niobium tungsten molybdenum telluride Nb<sub>2</sub>WMoTe<sub>8</sub> (Pmm2) by DFT-r2SCAN (remark: doubtful: it includes the strain energy of another functional's geometry) => formation enthalpy -0.35 eV/atom
WMoSe4 (P-6m2) by DFT (LDA) (remark: doubtful: it includes the strain energy of another functional's geometry) => formation enthalpy -0.66 eV/atom
strontium tin fluoride SrSnF<sub>4</sub> (R-3m) by DFT-PBEsol => formation enthalpy -3.06 eV/atom
Ti<sub>2</sub>SiO (Cmmm) by DFT-PBE => formation enthalpy -1.21 eV/atom
indium scandium aluminum nitride InSc<sub>3</sub>AlN<sub>5</sub> (Cm) by PET-OMAD-S (machine-learned potential) => formation enthalpy -1.42 eV/atom
In<sub>3</sub>P<sub>2</sub>Sb (P3m1) by DFT-PBE => formation enthalpy -0.14 eV/atom
tantalum niobium selenide TaNbSe<sub>5</sub> (Pm) by TPSS (remark: doubtful: it includes the strain energy of another functional's geometry) => formation enthalpy -0.39 eV/atom
Pb<sub>5</sub>S<sub>2</sub>Se<sub>2</sub>Te (Amm2) by DFT-PBEsol => formation enthalpy -0.47 eV/atom
VSi (F-43m) by PBE+D2 (remark: doubtful: it includes the strain energy of another functional's geometry) => formation enthalpy 1.09 eV/atom
silver lithium nitride AgLi<sub>2</sub>N (P4/mmm) by MS2 (remark: doubtful: it includes the strain energy of another functional's geometry) => formation enthalpy -0.10 eV/atom
SnGePb<sub>14</sub> (Amm2) by DFT-PBE => formation enthalpy 0.24 eV/atom
potassium copper iodide KCuI<sub>3</sub> (P6<sub>3</sub>/mmc) by PW91 (remark: doubtful: it includes the strain energy of another functional's geometry) => formation enthalpy -0.70 eV/atom
lutetium europium tungsten carbide LuEuWC<sub>2</sub> (Pnma) by PBE+U => formation enthalpy -0.03 eV/atom
Ga4AsBi3 (Amm2) by r2SCAN+SOC (remark: doubtful: it includes the strain energy of another functional's geometry) => formation enthalpy -0.06 eV/atom
Ni<sub>4</sub>SiPd<sub>3</sub> (Pm) by DFT-PBE (remark: doubtful: it includes the strain energy of another functional's geometry) => formation enthalpy -0.15 eV/atom
intermetallic SrCd<sub>2</sub>Ag (P4/mmm) by PBE+D3(BJ) (remark: doubtful: it includes the strain energy of another functional's geometry) => formation enthalpy -0.15 eV/atom